Computed values

[DFT-r2SCAN] amorphous InGaZnO4, O atom (neighbours Ga at 1.92 Å (which has 4 O), Ga at 2.12 Å (5 O), In at 2.16 Å (5 O), In at 2.22 Å (5 O); 3.6 Å from the defect) at interstitial H (charge -1; as H on metal; nearest metals Zn at 1.7 Å, In at 1.9 Å, Zn at 2.6 Å, Zn at 3.4 Å and Ga at 3.4 Å) (remark: not checked against measurements; a learned potential made the glass; usually not the lowest form at this charge; without the cell's charged background, about 0.2 eV higher per unit of positive charge; with the core hole its sign may differ): initial-state ΔBE(O 1s) vs. the O mean in the defect-free film = 0.86 eV, defect-induced initial-state shift in the O 1s binding energy of the same atom = 0.24 eV
[r²SCAN-D4//ωB97X-D3(BJ)] the gas-phase dissociative ionization e⁻ + IrCp(CO)(PMe3) → Ir(CO)(PMe3)⁺ + Cp + 2 e⁻ (remark: not checked against measurements): thermochemical threshold at 0 K = 10.53 eV
[PBEsol (partly with r²SCAN force constants) + T-matrix and Boltzmann transport] zinc-blende GeSi [F-43m], interstitial Li, ordered model, charge +1, no free-carrier scattering, 1e20 defects/cm³ (remark: the same calculation in r2SCAN missed its lab check on dopants that give free carriers; the real, disordered material conducts heat much less well): mean phonon-defect scattering rate at 0.5 THz (force-constant perturbation only) = 0.0011 ns⁻¹, mean phonon-defect scattering rate at 1 THz (force-constant perturbation only) = 0.020 ns⁻¹, mean phonon-defect scattering rate at 1.5 THz (force-constant perturbation only) = 0.14 ns⁻¹, mean phonon-defect scattering rate at 2 THz (force-constant perturbation only) = 1.1 ns⁻¹, mean phonon-defect scattering rate at 3 THz (force-constant perturbation only) = 28 ns⁻¹, mean phonon-defect scattering rate at 4 THz (force-constant perturbation only) = 31 ns⁻¹
[r²SCAN on HSE06 geometries] h-boron nitride [P6_3/mmc, no. 194], nitrogen vacancy, at the measured lattice, charge 0, spin 1/2, about Cs symmetry, nucleus: N with 3 B at 1.43 to 1.46 Å, 3.78 Å from the atom with the most spin, mean of 2 alike: C_Q(¹⁴N) = 0.57 MHz, net spin within the atom's Voronoi cell = 0.011 electrons